First-principles data

With DFT-HSE06, we obtain for Y4Ga2O in I4/mmm, No. 139 a theoretical energy band gap of 0.0 eV.

With DFT-HSE06, we obtain for Ba6Y2Ga4O15 in P2/c, No. 13 a cell volume per atom of 16 Å^3/atom.

With Boltzmann equation in r2SCAN, with Cs's mass set to 23, we obtain for CsNa2P in Pmmn, No. 59 (temperature: 300, mass of: Cs, mass: 23.0) a directionally averaged κ_L at 300 K from the r2SCAN phonon BTE with one element's mass altered of 1.41 W/m·K, a largest eigenvalue of κ_lat (r2SCAN, phonon BTE, T = 300 K, one element's mass altered) of 2.10 W/m·K, a κ_lat along the lowest-conductivity axis (T = 300 K, BTE, r²SCAN, mass of one atomic species changed) of 0.84 W/m·K, a ratio of maximum to minimum directional lattice thermal conductivity at 300 K from the Boltzmann transport equation with r2SCAN and an altered atomic mass for one element of 2.50, an orientationally averaged lattice thermal conductivity κ_l at 300 K with monoisotopic elements and mass substitution on one species (Peierls–Boltzmann equation, r2SCAN) of 1.41 W/m·K and a r²SCAN BTE mode-averaged phonon linewidth normalized by frequency at 300 K with mass substitution on one element of 4.52 %.

With r2SCAN+rVV10, we obtain for CuSbS3 in P21/c an enthalpy of formation of -0.1 eV atom⁻¹.

With r2SCAN+rVV10, we obtain for Ta5W4 in I4/mmm a hyperbolic bandwidth of 0.00 eV, a chroma C* of 2, a L* of 78, a colour coordinate a* of 0.00, a b* color value (+ yellow, − blue) of 2 and a smallest principal plasma frequency ħω_p of 5.50 eV.

Calculations on Sc2TeO6 in P212121 with DFT-r2SCAN yield an enthalpy of formation of -2.7 eV atom⁻¹.

Calculations on the (110) surface of Y4BiTe7 in P-4m2, No. 115 with r2SCAN+rVV10 yield a surface formation energy of 0.5 J/m2.

With DFT-HSE06, we obtain for BeCdSn2P4 in I-4, No. 82 a HSE06 hole complexity factor of 1.2, a m_h* in the lightest direction (HSE06) of 0.39 m_0, a largest principal hole effective mass (HSE06) of 0.48 m_0, a minimum same-k energy spacing between the topmost valence band and the next near the valence band maximum in HSE06 of 0.06 eV, an assured N_v*K* for holes (HSE06) of 1.2 and an assured hole DOS mass m_dh calculated with the HSE06 hybrid functional of 0.47 m_0.

With DFT-r2SCAN, we obtain for the (010) surface of SnTa2Se4 in Imm2, No. 44 a work function of 3.6 eV.

With r2SCANh, we obtain for SrNb2O4 in Pbcm, No. 57 a net magnetic moment μ of 0.0 μB/atom.

With r2SCAN+rVV10, we obtain for ZrIr3Si2 in C2/m, No. 12 an enthalpy of formation of -0.9 eV atom⁻¹.

With DFT-r2SCAN, we obtain for chalcopyrite AgGaSe2 in I-42d, No. 122 a r2SCAN λ_ep at a hole doping of 0.1 h⁺/atom of 0.37, an ω_log (r2SCAN, 0.1 holes/atom) of 8.6 meV, a r2SCAN superconducting transition temperature from anisotropic theory with 0.1 holes per atom of 0.2 K and a r2SCAN superconducting transition temperature at a doping of 0.1 holes per atom of 0.2 K.

With DFT-r2SCAN, we obtain for Li6V2O7 in P-1, No. 2 a net magnetic moment μ of 0.0 μB/atom.

With r2SCANh, we obtain for AgMg2AlTe4 in I-42m, No. 121 an enthalpy of formation of -0.8 eV atom⁻¹.

Calculations on the (110) surface of MnFe3 in Pm-3n, No. 223 with DFT-r2SCAN yield a surface formation energy of 2.5 J/m2.

Calculations on the (001) surface of La4Fe3IrSi4 in P-4m2, No. 115 with DFT-r2SCAN yield a surface formation energy of 0.4 J/m2.

With DD-r2SCANH with spin-orbit coupling, we obtain for Mg2ZnS3 in Cmc2_1, No. 36 an E_g^dir − E_g (DD-r2SCANH) of 0.00 eV.

With DFT-r2SCAN, we obtain for CaGd2O4 in Fd-3m, No. 227 a mass density of 6.03 g/cm³, a decomposition energy ΔE_d (compound minus competing phases) of 78 meV per atom and a cohesive energy per atom of 6.57 eV atom⁻¹.

Calculations on the (12-30) surface of Ba3Co(CN)3 in P6_3/m, No. 176 (without spin polarization) with DFT-r2SCAN yield a surface formation energy of 0.6 J/m2.

With r2SCAN, with HSE06's ε∞, we obtain for Gd2InSbO7 in Imma, No. 74 a highest phonon frequency at Γ with the non-analytical term correction of 783 1/cm and a highest principal index of refraction of 1.99.

Calculations on the (10-14) surface of TiWC2 in R-3m, No. 166 with DFT-r2SCAN yield a surface formation energy of 1.5 J/m2.

With Boltzmann equation in the hybrid HSE06, we obtain for AgIn3As2Te2 in P-4m2 an off-diagonal fraction κ_OD/κ_L at 300 K from phonon Boltzmann transport at the HSE06 level of 2.42 % and a mean frequency-normalised phonon linewidth at 300 K from HSE06 Boltzmann transport of 2.42 %.

With strained cells' levels (r2SCAN, without spin-orbit coupling), we obtain for chalcopyrite LiGaTe2 a conduction-band deformation potential of 1.0 eV.

Calculations on Sr2CaAlO4F in Fmmm, No. 69 with DFT-r2SCAN yield a cell volume per atom of 13 Å^3/atom.

With DFT-r2SCAN, we obtain for the (013) surface of TaRh2 in Pnma, No. 62 a work function of 4.9 eV.

Calculations on BeP2 in C2/c, No. 15 with DFT-HSE06 yield a theoretical energy band gap of 1.5 eV.

With r2SCAN+rVV10, we obtain for YZnSn in P6_3/mmc, No. 194 a shear modulus of 34 GPa and an E-modulus of 86 GPa.

With DFT-r2SCAN, we obtain for YRuCu in Imma, No. 74 a shear modulus of 47 GPa and an E-modulus of 128 GPa.

With optB86b-vdW, we obtain for Sn2Te in Cmcm, No. 63 a net magnetic moment μ of 0.0 μB/atom.

With DFT-r2SCAN, we obtain for EuIr4In2Ge4 in I-42m, No. 121 a K_0 of 149 GPa.

With r2SCAN with independent particles and G0W0's gap, we obtain for Tl3F5 in Pnma, No. 62 (gap: G0W0, wavelength: 589, thickness: 500) a variation of the optical absorption onset with polarisation of 0.35 eV, a linear absorption coefficient at a wavelength of 589 nm of 0.00 per μm, a photovoltaic efficiency limit for an absorber thickness of 500 nm of 0.0 %, an electronic contribution to the relative permittivity at the independent-particle level of 3.19 and an Abbe number V_d of 36.3.

Calculations on TbCuAsH in P4/nmm with DFT-r2SCAN (remark: 4f moments left out) yield a net magnetic moment μ of 0.0 μB/atom.